Formula	Space group	Case	Theory	Cleavage energy [J/m²]
3R-WS2	R3m, #160	ultrathin sheet, 3L	r2SCAN+D3(BJ)-ATM	0.33
Hg6Si2O7	C2/m, #12	ultrathin sheet, 2L	PBE+D3(BJ)	0.97
PAsO4	Pnma, #62	ultrathin sheet, 2L	rev-vdW-DF2	0.93
TaMoS2Se2	Pm, #6	ultrathin sheet, 1 monolayer	PBE+D3(BJ)	0.61
BiSbSTe2	R3m, #160	ultrathin sheet, 1 monolayer	PET-OMat-S+D3(BJ) (machine-learned potential)	0.40
InSe	R3m, #160	ultrathin sheet, 3L	PBE+D3(BJ)	0.32
In3Se2S	Cm, #8	ultrathin sheet, 1 monolayer	PET-OMAD-S+D3(BJ) (machine-learned potential)	0.49
CdTeMoO6	P-421m, #113	ultrathin sheet, 2L	rev-vdW-DF2	0.45
SnSSe	P3m1, #156	ultrathin sheet, 3L	PBE+D3(BJ)	0.37
brucite H2MgO2	P-3m1	sheet, 4 layers	r2SCAN+rVV10	0.59
PbBrI	R3m, #160	ultrathin sheet, 3L	DFT-LDA	0.14
ordered SnS0.75Se1.25	Pm, #6	ultrathin sheet, 2L	PET-OMAD-S+D3(BJ) (machine-learned potential)	0.58
InGaSe2	C2/m	sheet, 2 layers	PBE+D3(BJ)	0.45
ScAgP2S6	P-31c, #163	ultrathin sheet, 1 monolayer	PBE+D3(BJ)	0.33
1T-NbSe2	-	ultrathin sheet, 1 monolayer	PBE+D3(BJ)	0.64
BAs	P63/mmc, #194	ultrathin sheet, 4L	DFT-LDA	0.16